Calculated properties

EAM (force field) run on W3Mo (Ama2) finished: cell volume per atom = 16.6 Å³ per atom
SOGGA run on CdZrZn2 (P4/mmm) finished: cell volume per atom = 17.3 Å³ per atom
WC run on Hf1 Lu2 Mg1 O6 (R-3, No. 148) (remark: doubtful: it includes the strain energy of another functional's geometry) finished: E_form = -3.41 eV atom⁻¹
BEEF-vdW run on MgSnBi2 (I-42d) finished: theoretical band gap = 0.00 eV
r2SCAN run on Mg3 O8 Ta2 (R-3m, No. 166) finished: lowest optical phonon frequency at Γ (imaginary shown as negative) = 108.8 cm⁻¹, direction-averaged optical dielectric constant = 3.270, long-wavelength refractive index n∞ averaged over polarisation directions = 1.808, birefringence Δn (ne − no) = 0.027
PBEsol run on C1 Ir1 Pd1 Y2 (P4/mmm, No. 123) finished: basal-plane ρλ = 22.39 10⁻¹⁶ Ω m², ρ × λ parallel to the c axis = 8.209 10⁻¹⁶ Ω m², VRH Poisson's ratio = 0.308, longitudinal wave speed cL in a polycrystal = 4.908 km s⁻¹, polycrystalline transverse sound velocity = 2.585 km s⁻¹, Debye temperature (elastic) = 326.3 K
HSE06 run on C1 Ge3 Pb1 Si2 Sn1 (Cm, No. 8) finished: lowest optical phonon frequency at Γ (imaginary shown as negative) = 28.90 cm⁻¹
HSE06+D3(BJ) run on As1 I1 S1 (C2/m, No. 12), constrained to the SbSI lattice finished: lowest optical phonon frequency at Γ (imaginary shown as negative) = -118.8 cm⁻¹